We ran DFT (PBEsol) on Cs2MgSi (Cmcm) and found that its Hill-averaged shear modulus GH is 5.78 GPa, its polycrystalline Young's modulus (Hill) is 15.13 GPa, its Poisson's ratio (Voigt–Reuss–Hill average) is 0.310, its aggregate compressional wave velocity VP is 2.526 km s⁻¹, its transverse sound velocity vt of the polycrystalline aggregate is 1.326 km s⁻¹ and its θD from elastic constants is 128.9 K.
We ran DFT (PBEsol) on ZrHfSi2O8 (I-4) and found that its ε∞ (isotropic average) is 4.462, its orientationally averaged refractive index in the long-wavelength limit is 2.112 and its birefringence Δn (ne − no) is -0.015.
We ran DFT (PBEsol) on a neutral Cu interstitial in K2WCl4Br2 (I4/m) (36-atom cell) (remark: doubtful: two programs disagree under PBEsol) and found that its density of states within about 0.4 eV of the Fermi energy is 0.422 states/eV per atom and its maximum local spin moment is 1.404 Bohr magnetons.
When neutral C(i) in NiZr4S8 (C2/m) (26-atom supercell) is calculated with hybrid DFT (HSE06), the density of states within about 0.4 eV of the Fermi energy is 0.285 states/eV per atom.
We ran DFT (r2SCAN) on La(Mo) in A15 SnMo3 (Pm-3n) (16.7% La doping) and found that its density of states within about 0.4 eV of the Fermi energy is 0.710 states/eV per atom.
When Ni3CN (Cmcm) is calculated with DFT (PBEsol), the V/N is 8 A^3/atom.
We ran PET-OMat-S (machine-learned potential) on CrNi12Ge5 (P-62m) (middle impurity pair) and found that its pair binding energy (negative = bound) is -0.110 eV.
We ran DFT (PBEsol) on neutral H(i) in Sn3PS4F3 (R3) (33-atom cell, μi = μi(pure element)) and found that its E_form is 0.7 eV.